| Compound | System | Method | Remark | Ru 3d5/2 binding energy shift relative to the substrate peak [eV] |
|---|---|---|---|---|
| bare RuAl (110) substrate | surface Ru atom (bonded to 6 Al and 4 Ru, and to C and Al of the adsorbate; 0.2 Å above the adsorbate-free surface's top heavy atom) beside reacted AlMe2Cl (split into C2H6Al (on Ru) and Cl (on Al and Ru)), coverage 1.00 per nm² | PBEsol ΔSCF on r2SCAN+rVV10 geometries | its lab check passed, but had no case like this; other products may be lower | 0.21 |